Simulation summary

- alpha-BeO, F–Li complex (F_O–Li_Be), ground-state structure at each charge state q: HSE06 hybrid DFT (remark: the pair may not be bound; not checked against measurements) (2−/0) transition level above the valence band 8.57 eV, d(E_T − E_V)/dp, 0/-2 level 30 meV/GPa, d[E_C − ε(0/-2)]/dP 20 meV/GPa
- α-SnO (P4/nmm), Y on Sn's site: DD-RSH-CAM + a hydrogenic model with r2SCAN's band mass (remark: an unsure finite-size correction; the host's gap may be too wide; this method missed its lab check) (0/+) donor level above the valence band 0.55 eV
- cubic Y2O3 (Ia-3, No. 206), Al–O complex (Al_Y–O_i), ground-state structure at each charge state q: HSE06 hybrid DFT (remark: not checked against measurements) (0/2+) transition level above the valence band 1.01 eV, d(E_T − E_V)/dp, +2/0 level -12 meV/GPa, d[E_C − ε(+2/0)]/dP 40 meV/GPa
- monoclinic ordered Ga0.125Al0.875N (Cm, No. 8), Ag-for-Al substitution (Ag_Al), alloy with ordered site occupancy, 2a crystallographic site with 4 adjacent nitrogen atoms, 1.90 Å away on average: HSE06 hybrid DFT (remark: less sure for a partly filled d or f shell; the host's gap may be too narrow) (0/+) donor level above the valence band 0.88 eV, donor ionization energy (0/+) 4.35 eV, acceptor ionization energy (−/0) 1.62 eV, (−/0) acceptor level below the conduction band 3.61 eV, (2−/−) double acceptor level above the valence band 2.41 eV, (2−/−) double acceptor level below the conduction band 2.82 eV
- an extra Al atom in amorphous sp²-bonded BN, mean over cells' lowest sites: r2SCAN+rVV10 on r2SCAN geometries (remark: not checked against measurements; the glass is a bond-switching model; charge or spin leaves the guest in some cells; an electronic state is unsure; a charge between them is left out, as it didn't stay on the guest; inside a band) (+/3+) transition level above the valence band -0.83 eV
- cristobalite-like GeSe2 (I-42d, No. 122), Cu-for-Ge substitution (Cu_Ge): G₀W₀@r2SCAN + r2SCAN+rVV10 relaxation energies (remark: less sure for a partly filled d or f shell; a charge may not be stable; not converged with the cell's size; not checked against measurements) (0/2+) transition level above the valence band 0.39 eV
- 2H-MoS2, H interstitial (H_i), total spin moment of 0 μB in the +1 charge state and 1 μB in the 0 charge state: r2SCAN meta-GGA (remark: this method missed its lab check) (0/+) donor level above the valence band 0.66 eV, donor ionization energy (0/+) 0.33 eV
- anatase TiO2, Fe-for-Ti substitution (Fe_Ti), total spin moment of 4 μB in the +2 charge state and 3 μB in the +1 charge state: HISS (remark: the same atoms are lower as another defect; the spin is unsure; the host itself traps this carrier about as well; this method missed its lab check) (+/2+) double donor level above the valence band 1.26 eV, (+/2+) double donor level below the conduction band 3.21 eV
- tetragonal SrTiO3 (I4/mcm, No. 140), Cd-for-Ti substitution (Cd_Ti), total spin moment of 1 μB in the -1 charge state and 0 μB in the -2 charge state: r2SCAN meta-GGA (remark: one charge is never the lowest (negative U); one charge would lose its carrier to a band; depends on the cell's size; the host itself traps this carrier about as well; may include a distortion of the host itself; this method missed its lab check) (2−/−) double acceptor level above the valence band -0.01 eV, (2−/−) double acceptor level below the conduction band 2.31 eV
- zinc-blende GaAs (F-43m), F on As's site: DD-RSH-CAM (remark: spin-orbit coupling matters here, and is left out; a charge may not be stable) acceptor ionization energy (−/0) 1.57 eV, (−/0) acceptor level below the conduction band 0.00 eV
- antimonselite (Sb2Se3), Ta-for-Sb substitution (Ta_Sb), 4c Wyckoff site, 5 Se neighbors, mean distance 2.84 Å: G₀W₀@r2SCAN + r2SCAN+rVV10 relaxation energies (remark: spin-orbit coupling matters here, and is left out; less sure for a partly filled d or f shell; not converged with the cell's size; not checked against measurements) (+/2+) double donor level above the valence band 1.13 eV
- triclinic ordered GeSe0.75S0.25 (P-1, No. 2), Rh-for-Ge substitution (Rh_Ge), ordered alloy, Wyckoff 2i, site coordination 1 S + 2 Se, d_avg = 2.53 Å: DD-RSH-CAM (remark: less sure for a partly filled d or f shell; a charge may not be stable) (3−/2−) triple acceptor level above the valence band 1.33 eV, (3−/2−) triple acceptor level below the conduction band 0.08 eV